Computed values

According to r2SCAN+rVV10, monoclinic W3MoSe4Te3S in Pm (remark: doubtful: it includes the strain energy of another functional's geometry) has a formation energy referenced to the Pm phases of W3MoSe4Te4 and W3MoSe4S4 of 15.55 meV/atom. According to PBEsol, monoclinic W3MoSe4Te2S2 in Pm (remark: doubtful: it includes the strain energy of another functional's geometry) has a formation energy referenced to the Pm phases of W3MoSe4Te4 and W3MoSe4S4 of 16.12 meV/atom.